Calculated properties

crystal	space group	system	method	remark	result
In2Ag3Sn2	C2/m, No. 12	+0.75% shear strain between [100] and [010]	PET-MAD-S 1.6 (machine-learned potential)	doubtful	energy relative to the unstrained cell 0.035 meV/atom; shear stress 0.071 GPa
HfTa2Ge6	C222, No. 21	-1% biaxial strain in the (100) plane	PET-MAD-S 1.6 (machine-learned potential)	-	energy relative to the unstrained cell 3.752 meV/atom; mean in-plane stress, positive in tension -3.694 GPa